Computed values

Compound, Theory, Remark, Defect segregation energy with respect to bulk MoSi2 (negative = bound) [eV]
diffusion of the interstitial N along the (112)[1-10] symmetric tilt grain boundary in C11b MoSi2, DFT (r2SCAN), not checked against measurements, -1.55